## rocksalt PbSe, strontium dopant on a lead site
r2SCAN+rVV10 with HSE06 band edges results
remark: this method missed its lab check
only stable charge state: 0.00 e

## ordered Ga0.5Al0.5Sb in P-4m2, boron dopant on an aluminum site, ordered phase of the alloy
r2SCAN+rVV10 with HSE06 band edges results
only stable charge state: 0.00 e